DFT results

spessartine garnet Mn<sub>3</sub>Al<sub>2</sub>Si<sub>3</sub>O<sub>12</sub>, ion: Cu, by: interstitial, directions: 1
functional: a search for hops corrected in HSE06 (with a learned potential, which alone relaxed some or all structures)
HSE06 migration barrier of interstitial Cu along the lowest-energy path: 1.02 eV

yttrium molybdate (Y<sub>2</sub>Mo<sub>3</sub>O<sub>12</sub>) (#15), ion: Cu, by: interstitial, directions: 1
functional: a search for hops corrected in HSE06 (with a learned potential, which alone relaxed some or all structures)
HSE06 migration barrier of interstitial Cu along the lowest-energy path: 2.69 eV

Ce3 O8 Th1 (#221), ion: Cu, by: interstitial, directions: 1
functional: a search for hops corrected in HSE06 (with a learned potential, which alone relaxed some or all structures)
HSE06 migration barrier of interstitial Cu along the lowest-energy path: 2.52 eV

K4 O4 S1 Te1 (#26), ion: Cu, by: interstitial, directions: 1
functional: HSE06 (on a learned potential's structures, which DFT didn't relax again where its forces were small, with any size correction from that potential's own relaxations, and in HSE06's lattice)
remark: here with no correction for the supercell's size
HSE06 migration barrier of interstitial Cu along the lowest-energy path: 0.98 eV

4H-BaMnO3 (P63/mmc), ion: Cu, by: interstitial, directions: 1
functional: a search for hops corrected in HSE06 (with a learned potential, which alone relaxed some or all structures)
HSE06 migration barrier of interstitial Cu along the lowest-energy path: 2.75 eV

Mg2AsN3 (Cmc21)
functional: HSE06 (on a learned potential's structures, which DFT didn't relax again where its forces were small, with any size correction from that potential's own relaxations, and in HSE06's lattice)
HSE06 migration barrier of interstitial Cu along the lowest-energy path: 0.26 eV

strontium metatantalate (SrTa<sub>2</sub>O<sub>6</sub>) (#155), ion: Cu, by: interstitial, directions: 1
functional: HSE06 (on a learned potential's structures, which DFT didn't relax again where its forces were small, with any size correction from that potential's own relaxations, and in HSE06's lattice)
HSE06 migration barrier of interstitial Cu along the lowest-energy path: 3.74 eV

garnet-type Li<sub>3</sub>Y<sub>3</sub>Te<sub>2</sub>O<sub>12</sub>, ion: Cu, by: interstitial, directions: 1
functional: a search for hops corrected in HSE06 (with a learned potential, which alone relaxed some or all structures)
HSE06 migration barrier of interstitial Cu along the lowest-energy path: 0.6 eV

scandium zirconate (Sc<sub>4</sub>Zr<sub>3</sub>O<sub>12</sub>) (#146)
functional: HSE06 (on a learned potential's structures, which DFT didn't relax again where its forces were small, with any size correction from that potential's own relaxations, and in HSE06's lattice)
HSE06 migration barrier of interstitial Cu along the lowest-energy path: 3.91 eV

YTa2O5N (Pnma), ion: Cu, by: interstitial, directions: 1
functional: a search for hops corrected in HSE06 (with a learned potential, which alone relaxed some or all structures)
HSE06 migration barrier of interstitial Cu along the lowest-energy path: 1.89 eV

magnesium metagermanate ilmenite, ion: Cu, by: interstitial, directions: 1
functional: HSE06 (on a learned potential's structures, which DFT didn't relax again where its forces were small, with any size correction from that potential's own relaxations, and in HSE06's lattice)
HSE06 migration barrier of interstitial Cu along the lowest-energy path: 0.92 eV

lutetium pyrogermanate (Lu<sub>2</sub>Ge<sub>2</sub>O<sub>7</sub>) (#92), ion: Cu, by: interstitial, directions: 1
functional: HSE06 (on a learned potential's structures, which DFT didn't relax again where its forces were small, with any size correction from that potential's own relaxations, and in B3LYP's lattice)
HSE06 migration barrier of interstitial Cu along the lowest-energy path: 1.38 eV

scandium borate (ScBO<sub>3</sub>) (#15), ion: Cu, by: interstitial, directions: 1
functional: a search for hops corrected in HSE06 (with a learned potential, which alone relaxed some or all structures)
remark: here with no correction for the supercell's size
HSE06 migration barrier of interstitial Cu along the lowest-energy path: 1.80 eV

manganese(II) orthosilicate (Mn<sub>2</sub>SiO<sub>4</sub>) (#62)
functional: HSE06 (on a learned potential's structures, which DFT didn't relax again where its forces were small, with any size correction from that potential's own relaxations, and in HSE06's lattice)
HSE06 migration barrier of interstitial Cu along the lowest-energy path: 0.83 eV

Ca5 H2 O8 Si2 (#14), ion: Cu, by: interstitial, directions: 1
functional: a search for hops corrected in HSE06 (with a learned potential, which alone relaxed some or all structures)
HSE06 migration barrier of interstitial Cu along the lowest-energy path: 1.82 eV

Fe1 Ni2 O6 Sb1 (#146), ion: Cu, by: interstitial, directions: 1
functional: HSE06 (on a learned potential's structures, which DFT didn't relax again where its forces were small, with any size correction from that potential's own relaxations, and in HSE06's lattice)
HSE06 migration barrier of interstitial Cu along the lowest-energy path: 1.24 eV